Simulation summary

| crystal | system | functional | remark | result |
|---|---|---|---|---|
| α-cristobalite SiO2(101) with 4.9 single silanols per nm² | etch step (*NH)2(*O)SiF + CH3F(g) → (*NH)(*O)SiF2 + *NH(CH3) (CH3F breaking the Si-N back bond; NH in place of two of the site's O neighbours), 1.63 nm² cell | ωB97M-V//r²SCAN+rVV10 with a CCSD(T) cluster correction | r2SCAN+rVV10 missed its lab check on barriers; a lower path may exist | activation barrier relative to the adsorbed state 3.27 eV; relative energy of the transition state, with the separated reactants as zero 2.79 eV; reverse barrier height referenced to an intermediate 2.94 eV |
| clean m-HfO$_{2}$($\bar{1}$11) | etch step *Hf + *OH + HCl(g) → *Hf-Cl + H2O(g) (HCl turning OH into H2O; once the site has reacted with 1 HCl), 1.31 nm² cell | HSE06-D3(BJ)//r²SCAN+rVV10 | not checked against measurements; a barrierless path may exist | activation barrier relative to the adsorbed state 0.12 eV; relative energy of the transition state, with the separated reactants as zero -0.41 eV; barrier for the reverse step, starting from the adsorbed products 0.51 eV |
| amorphous Al2O3 with 7.2 OH per nm² | reaction imidazole → N2C3H3* + H* (by N-H scission), 1.11 nm² cell | HSE06-D3(BJ)//r²SCAN+rVV10 | r2SCAN+rVV10 missed its lab check on barriers; one patch of a glass that a learned potential made; the slab has a lower form | activation energy from the adsorbed state 1.71 eV; transition-state level, with the zero of energy at the separated reactants 0.19 eV |
| pristine Mo(110) | reaction Al(iBu)3 → Al(iBu)2* + iBu* (Al(iBu)3 = triisobutylaluminium), 1.54 nm² cell | RPBE//r²SCAN+rVV10 | r2SCAN+rVV10 missed its lab check on barriers | activation energy from the adsorbed state 0.05 eV; transition-state level, with the zero of energy at the separated reactants -0.01 eV |
| Si(001)-(2×1):H surface, apart from the reacting sites | reaction H* + Cl* → HCl(g) (recombinative desorption) at the two atoms of one dimer (Si-H and Ge-Cl), 2.36 nm² cell | HSE06-D3(BJ)//r²SCAN+rVV10 with a CCSD(T) cluster correction | r2SCAN+rVV10 missed its lab check on barriers; no saddle was found | activation energy 2.46 eV |
| amorphous WO$_{3}$ surface bearing 4.1 OH groups per square nanometer, a model of the native oxide on W metal | reaction O-H* + Ru(EtCp)2 → O-Ru(EtCp)* + EtCpH (Ru(EtCp)2 = bis(ethylcyclopentadienyl)ruthenium) at a full inhibitor layer of butylphosphonic acid (bound by BuPO3H2 + OH* → PC4H10O3* + H2O; 1.4 per nm²), 1.46 nm² cell | optB88-vdW//r²SCAN+rVV10 | not checked against measurements; from a constrained structure, not a true saddle; its electronic state is in doubt; one patch of a glass that a learned potential made | activation energy from the adsorbed state 1.08 eV |
| pristine Ru(0001) | reaction ethanedithiol → C2H5S2* + H* (by C-H scission; ethanedithiol = 1,2-ethanedithiol), 1.01 nm² cell | RPBE//r²SCAN+rVV10 | r2SCAN+rVV10 missed its lab check on barriers | activation energy from the adsorbed state 0.67 eV; transition-state level, with the zero of energy at the separated reactants -0.36 eV |
| uncovered Cu$_{2}$O(111) surface | reaction SiMe3(NMe2) → SiMe3* + NMe2* (dissociative adsorption), 1.24 nm² cell | rev-vdW-DF2//r²SCAN+rVV10 | r2SCAN+rVV10 missed its lab check on barriers; the reference surface relaxed to a lower form | activation barrier relative to the adsorbed state 1.10 eV; ΔE‡ measured from the infinitely separated reactants -0.31 eV; reverse barrier 0.63 eV |
| pristine W(110) | reaction Mo(NtBu)2(NMe2)2 → Mo(NtBu)2(NMe2)* + NMe2* (Mo(NtBu)2(NMe2)2 = bis(tert-butylimido)bis(dimethylamido)molybdenum) at a full inhibitor layer of (dimethylamino)trimethylsilane (bound by SiMe3(NMe2) → SiC5H14N* + ½ H2; 2.0 per nm²), 1.48 nm² cell | rev-vdW-DF2//r²SCAN+rVV10 | not checked against measurements; an unconfirmed saddle; its electronic state is in doubt; the inhibitors move aside, over an unknown barrier | activation energy from the adsorbed state 2.69 eV |
| hydroxylated m-ZrO$_{2}$($\bar{1}$11) (4.5 bridging OH nm⁻²) | reaction O-H* + SiH2(NEt2)2 → O-SiH2(NEt2)* + HNEt2 (first ligand exchange), 1.33 nm² cell | rev-vdW-DF2//r²SCAN+rVV10 | r2SCAN+rVV10 missed its lab check on barriers; a higher saddle may lie on the way | activation barrier relative to the adsorbed state 0.31 eV; ΔE‡ measured from the infinitely separated reactants -1.15 eV; overall reaction barrier, maximum energy rise from any state to a subsequent state, including product desorption 1.10 eV |
| OH-terminated amorphous Ta$_{2}$O$_{5}$ (4.7 OH nm⁻²) | reaction C5H7O2* + H2 → Hacac + H* at a full inhibitor layer of acetylacetone (enol) (bound by Hacac + OH* → C5H7O2* + H2O; 3.1 per nm²), 1.27 nm² cell | r²SCAN+rVV10 | this method missed its lab check on layers' densities and losses; one patch of a glass that a learned potential made; the slab has a lower form | activation energy from the adsorbed state 1.13 eV; transition-state level, with the zero of energy at the separated reactants 1.03 eV; reaction energy with the products still adsorbed, referenced to the separated reactants 1.01 eV; reaction energy to the fully separated products, referenced to the separated reactants 2.20 eV; energy required to desorb the gaseous product 1.20 eV |
| Cl/NH-terminated β-Si$_{3}$N$_{4}$(0001) (6.0 Cl nm⁻², 6.0 NH nm⁻²) | reaction Cl* + BuSH → SBu* + HCl (BuSH = butanethiol), 1.50 nm² cell | optB88-vdW//r²SCAN+rVV10 | r2SCAN+rVV10 missed its lab check on barriers | activation energy from the adsorbed state 1.82 eV; transition-state level, with the zero of energy at the separated reactants 1.32 eV |
| TiN (100), bare | reaction NMe3 → C3H8N* + H* (by C-H scission, on the surface's metal atoms; NMe3 = trimethylamine), 1.16 nm² cell | optB88-vdW//r²SCAN+rVV10 | r2SCAN+rVV10 missed its lab check on barriers | activation energy from the adsorbed state 1.90 eV; transition-state level, with the zero of energy at the separated reactants 0.81 eV |
| hydrogenated amorphous silicon, with 10% H (modelled as H12Si108) | reaction Si-Si + H2 → Si-H + H-Si of one molecule with one Si-Si bond, at the bond with the lowest transition state found | PBE0-D3(BJ) on r²SCAN+rVV10 geometries | barely checked against measurements; a learned potential made the glass; probably about 0.2 eV too low, to judge by coupled cluster on molecules | barrier height from the molecule's lowest-energy configuration adjacent to the bond 0.79 eV |
| 4H-SiC (000$\bar{1}$) surface with the remaining sites H-covered | reaction SiH2Cl2(g) → SiHCl2* + H* (dissociative adsorption) at two neighbouring top atoms (bare C and bare C), 0.98 nm² cell | HSE06-D3(BJ)//r²SCAN+rVV10 | r2SCAN+rVV10 missed its lab check on barriers; a spin crossing wasn't calculated | activation barrier relative to the adsorbed state 0.12 eV; ΔE‡ measured from the infinitely separated reactants -0.43 eV; reverse barrier 4.50 eV; overall reaction barrier, maximum energy rise from any state to a subsequent state 0.12 eV |
| (110) face of rutile TiO$_{2}$ without adsorbates | etch step SOCl2(g) → Cl (on 1 Ti) + SOCl (on 1 O and 1 Ti) (SOCl2 breaking its S-Cl bond), 1.15 nm² cell | rev-vdW-DF2//r²SCAN+rVV10 | not checked against measurements; sensitive to the slab's thickness | activation barrier relative to the adsorbed state 0.20 eV; relative energy of the transition state, with the separated reactants as zero -0.65 eV; reverse barrier 1.08 eV; overall activation energy, taken as the largest climb from any state to a later one 0.20 eV |
| H/Si(111) at a coverage of one H on every top-layer Si atom | etch step (*Si)GeH2(OH) → *SiH + GeH(OH)(g) (GeH(OH) leaving), 1.15 nm² cell | HSE06-D3(BJ)//r²SCAN+rVV10 with a CCSD(T) cluster correction | r2SCAN+rVV10 missed its lab check on barriers | activation energy 1.63 eV; ΔE‡_rev (adsorbed products → TS) 0.52 eV; effective barrier (largest energy rise from an earlier to a later state along the pathway, including desorption) 1.63 eV |
| otherwise H-covered Ge(110) | reaction BH3(g) → BH2* + H* (dissociative adsorption) at two bonded surface atoms (bare Ge and bare Ge), 1.36 nm² cell | HSE06-D3(BJ)//r²SCAN+rVV10 | r2SCAN+rVV10 missed its lab check on barriers | activation barrier from the start of the path 0.21 eV; ΔE‡ measured from the infinitely separated reactants -0.92 eV; reverse barrier 0.52 eV |
| GaN(0001), with OH on three in four of the top Ga atoms and H2O on the rest | reaction O-H* + HfCl4 → O-HfCl3* + HCl (first ligand exchange), 1.05 nm² cell | r²SCAN+rVV10 | this method missed its lab check on barriers; other bonds change too; the polar slab has an unscreened field | activation barrier relative to the adsorbed state 1.19 eV; ΔE‡ measured from the infinitely separated reactants -1.06 eV; ΔE‡_rev (adsorbed products) 0.69 eV |
| amorphous InGaZnO$_{4}$ with a surface OH concentration of 6.9 per nm² | reaction O-H* + O-MoO2Cl* → (O)2MoO2* + HCl (later ligand exchange; following O-H* + MoO2Cl2 → O-MoO2Cl* + HCl; the grafted Mo is bonded to one O and one OH of the surface), 1.16 nm² cell | r²SCAN+rVV10 | this method missed its lab check on barriers; one patch of a glass that a learned potential made | activation energy 0.66 eV; ΔE‡_rev (adsorbed products) 0.12 eV; overall reaction barrier, maximum energy rise from any state to a subsequent state, including product desorption 1.03 eV |